r2SCAN meta-GGA gives trigonal CdPb2Se2Te [P-3m1, No. 164] a hole effective mass mh* harmonically averaged over directions of 0.510 m_e.
WC gives cubic CoGeIrMn [F-43m, No. 216] (at 9 GPa) a computed band gap Eg of 0.0 eV.
HISS gives CdHfN2 [P3m1] a bulk modulus K of 194 GPa.
r2SCAN meta-GGA predicts that monoclinic CsKO2Pd [C2/m, No. 12] (on the lattice of KRbPdO2) has a lowest q = 0 optical phonon frequency ν_opt (minus sign if imaginary) of 62.35 cm⁻¹.
PET-MAD-S 1.6 (machine-learned potential) predicts that ZrWSn2Se8 [C2/m] has a volume per atom of 27 Å³/atom.
DFT (PBEsol) predicts that monoclinic BiO5P [C2/c, No. 15] (remark: doubtful) has a static relative permittivity of 11.
DFT (PBEsol) predicts that CuHg2GaTe4 [I-42m] has a bulk modulus K of 48 GPa.
SCAN+rVV10 predicts that tetragonal KLiRbTe4V [I-4, No. 82] has a hole effective mass mh* harmonically averaged over directions of 1.150 m_e.